Crystal  Symmetry  Functional  Result
Ti2MnRu  P4/mmm  LDA  density of states within about 0.2 eV of the Fermi level 0.755 states/eV per atom; mean Fermi velocity 3.711 10⁵ m/s; spin polarisation near the Fermi level -19.25 %; largest spin moment on one atom 0.310 μB
Ti2CoCu  #123  r²SCAN  density of states within about 0.2 eV of the Fermi level 1.234 states/eV per atom; mean Fermi velocity 2.436 10⁵ m/s